Computed values

| Formula | Symmetry | Case | Method | Magnetic moment per atom [μB per atom] |
|---|---|---|---|---|
| Fe₅Co₃PtNi | P4mm | uniaxial [110] strain of -1.5%, laterally clamped | DFT (PBEsol) | 1.93 |
| CoPt₃Ni₄ | Imm2 | +1% equibiaxial strain in (100) | DFT (PBEsol) | 0.72 |